Task: estimate the DFT-PBE result for the (110) surface plane of InLiO [P4/mmm, tetragonal] (4.3-Å-thick slab).
Answer: E_surf 0.44 J m-2

Task: estimate the DFT-PBE result for the (100) surface plane of PdNiGeSi [Pmn2₁, orthorhombic] (5.2-Å-thick slab).
Answer: E_surf 1.25 J m-2

Q: What does rev-vdW-DF2 give for the (100) surface plane of NbTi [Cmmm, orthorhombic] (8.1-Å-thick slab) (remark: doubtful: it includes the strain energy of another functional's geometry)?
A: The E_surf is 2.16 J m-2.

Q: What does DFT-r2SCAN give for the (0001) surface plane of Cu₃Sn [P6₃/mmc, hexagonal] (6.4-Å-thick slab)?
A: The E_surf is 1.06 J m-2.

Q: What does DFT-PBEsol give for the (101̄0) surface plane of SnPb₂SeTe₂ [P3̄m1, trigonal] (7.7-Å-thick slab)?
A: The E_surf is 0.40 J m-2.

Q: What does DFT-PBEsol give for the (010) surface plane of Ge₂SiN₄ [P2₁/m, monoclinic] (7.6-Å-thick slab)?
A: The E_surf is 2.36 J m-2.

Task: estimate the DFT (LDA) result for the (010) surface of Co9Cu [Amm2] (12.5 Å film) (remark: doubtful: it includes the strain energy of another functional's geometry).
Answer: E_surf 3.85 J m-2

Task: estimate the DFT (LDA) result for the (001) surface of WMo2Si6 [C222] (6.5 Å film).
Answer: E_surf 2.33 J m-2

Q: What does DFT-PBEsol give for the (112̄0) surface plane of ScGaAlN₃ [P3m1, trigonal] (9.7-Å-thick slab)?
A: The E_surf is 1.63 J m-2.

Q: What does DFT-PBE give for the (110) surface plane of CoNiAl₂ [P4/mmm, tetragonal] (8.0-Å-thick slab) (remark: doubtful: it includes the strain energy of another functional's geometry)?
A: The E_surf is 1.76 J m-2.

Q: What does DFT-r2SCAN give for the (11-20) surface of Co3Ge2 [P-6m2] (7.9 Å film) (remark: doubtful: it includes the strain energy of another functional's geometry)?
A: The E_surf is 1.45 J m-2.

Q: What does PET-OMat-S+D3(BJ) (machine-learned potential) give for the (010) surface of CaZrS3 [Pnma] (3.7 Å film)?
A: The E_surf is 0.61 J m-2.

Q: What does MACE-MPA-0 (machine-learned potential) give for the (100) surface plane of cubic germanium telluride (18.0-Å-thick slab) (remark: doubtful: the cells may differ in a second way, such as a distortion that only some of them made, so their differences needn't come from the stated change)?
A: The E_surf is 0.07 J m-2.

Q: What does DFT-r2SCAN give for the (010) surface plane of MnP-type palladium monosilicide (8.6-Å-thick slab) (remark: doubtful: it includes the strain energy of another functional's geometry)?
A: The E_surf is 1.49 J m-2.

Task: estimate the PET-OMat-S (machine-learned potential) result for the (100) surface plane of NiZnGa₄ [C2/m, monoclinic] (10.0-Å-thick slab).
Answer: E_surf 0.65 J m-2

Task: estimate the DFT (LDA) result for the (100) surface plane of Ag₂GeS₃ [Cmc2₁, orthorhombic] (17.5-Å-thick slab) (remark: doubtful: it includes the strain energy of another functional's geometry).
Answer: E_surf 0.28 J m-2

Q: What does DFT (LDA) give for the (100) surface plane of Y₂Sc₃N₅ [C2/m, monoclinic] (19.0-Å-thick slab) (remark: doubtful: it includes the strain energy of another functional's geometry)?
A: The E_surf is 3.10 J m-2.

Task: estimate the DFT-PBEsol result for the (110) surface of MgO [Fm-3m] (7.5 Å film) (remark: doubtful: it includes the strain energy of another functional's geometry).
Answer: E_surf 2.56 J m-2
Experimentally, MgO (Fm-3m) has a mean surface energy of 1.2 J/m² (298 K).

Task: estimate the MACE-MPA-0 (machine-learned potential) result for the (001) surface plane of LuGaO₃ [C2/m, monoclinic] (17.9-Å-thick slab).
Answer: E_surf 1.52 J m-2

Task: estimate the SevenNet-0 (machine-learned potential) result for the (100) surface of Cu3Se2 [P-421m] (6.4 Å film).
Answer: E_surf 0.79 J m-2

Q: What does DFT-PBE give for the (100) surface plane of Mn₂HgS₃ [Imm2, orthorhombic] (8.1-Å-thick slab)?
A: The E_surf is 0.36 J m-2.

Q: What does PET-OMat-S (machine-learned potential) give for the (010) surface plane of ordered Al₀.₅In₀.₂₅Ga₀.₂₅Te₀.₇₅Se₀.₂₅ [Immm, orthorhombic] (14.6-Å-thick slab)?
A: The E_surf is 0.14 J m-2.

Task: estimate the DFT-r2SCAN result for the (111) surface plane of bcc indium (6.6-Å-thick slab) (remark: doubtful: it includes the strain energy of another functional's geometry).
Answer: E_surf 0.36 J m-2
When In (phase not stated) is measured, the mean surface energy is 0.674 J/m² (high temperature, printed temperature unit doubtful).

Q: What does WC give for the (110) surface plane of cubic boron phosphide (8.0-Å-thick slab) (remark: doubtful: it includes the strain energy of another functional's geometry)?
A: The E_surf is 2.23 J m-2.

Task: estimate the MACE-MPA-0 (machine-learned potential) result for the (100) surface plane of T′-phase lanthanum cuprate (9.9-Å-thick slab).
Answer: E_surf 0.91 J m-2

Q: What does DFT-PBEsol give for the (11-20) surface of NiFe [P-6m2] (7.4 Å film)?
A: The E_surf is 2.62 J m-2.

Task: estimate the DFT-r2SCAN result for the (110) surface plane of ScHfCu₂ [P4/mmm, tetragonal] (9.0-Å-thick slab).
Answer: E_surf 1.58 J m-2

Task: estimate the DFT-PBEsol result for the (110) surface plane of chalcopyrite zinc germanium phosphide (3.9-Å-thick slab) (remark: doubtful: it includes the strain energy of another functional's geometry).
Answer: E_surf 0.70 J m-2

Q: What does DFT-PBEsol give for the (001) surface plane of cubic vanadium carbide (4.2-Å-thick slab) (remark: doubtful: it includes the strain energy of another functional's geometry)?
A: The E_surf is 1.71 J m-2.
Measurements on VC (Fm-3m) find a mean surface energy of 1.35 J/m².

Task: estimate the DFT-PBE result for the (112̄0) surface plane of ordered Hf₀.₅Zr₀.₅ [P6̄m2, hexagonal] (16.1-Å-thick slab).
Answer: E_surf 1.74 J m-2

Q: What does PET-MAD-S 1.6 (machine-learned potential) give for the (112̄0) surface plane of BiPd [P6₃/mmc, hexagonal] (4.3-Å-thick slab)?
A: The E_surf is 0.64 J m-2.

Task: estimate the PET-OMat-S (machine-learned potential) result for the (112̄0) surface plane of KYS₂ [R3̄m, rhombohedral] (8.1-Å-thick slab).
Answer: E_surf 0.61 J m-2